Formula; Space group; Theory; Result
Zr3Mg3Sc; P63/m, hexagonal; r²SCAN; ρ × λ (worst axis) 32.7 ×10⁻¹⁶ Ω m²
Cu2PrGe2; I4/mmm, tetragonal; r²SCAN; "first-neighbor distance r(Cu–Ge) 2.44 angstrom; first-neighbor distance r(Pr–Ge) 3.21 angstrom"
La2Ni3PtAs4; P-4m2; r²SCAN; average interband dielectric loss factor ε″ over the 800–2500 nm band 32
AuPd2La; P4/mmm, tetragonal; r²SCAN; "reflectivity for light of wavelength 450 nm 46 %; reflectivity for light of wavelength 550 nm 43 %; reflectivity for light of wavelength 633 nm 51 %; reflectivity for light of wavelength 650 nm 51 %"
ordered Fr2K0.5Li0.5GaF6; R-3m, rhombohedral; r2SCAN shifted to the HSE06 gap+SOC; "direct absorption onset at α = 1 μm⁻¹ 8.04 eV; computed excess of the optical onset over the energy gap 0.13 eV; direct absorption onset at α = 10 μm⁻¹ 8.87 eV; direct optical absorption coefficient α at λ = 589 nm 0.00 per μm; ideal PCE at 0.5 μm absorber thickness (direct transitions only) 0.0 %"
CsTe3Se; P-1, triclinic; r2SCAN+rVV10; "first-neighbor distance r(Te–Se) 2.61 angstrom; distance between nearest tellurium atoms 2.78 angstrom; first-neighbor distance r(Cs–Se) 3.62 angstrom"
Sn2US5; C2/c, monoclinic; r2SCAN+rVV10; atomic volume 26.0 Å^3/atom
Cu6La4CaS10; P-1, triclinic; r²SCAN; "band-gap shift per unit pressure -2.8 meV/GPa; computed volume deformation potential of the band gap aV 0.21 eV; computed V(∂Eg^dir/∂V) -0.59 eV; bulk modulus (K) 75.5 GPa"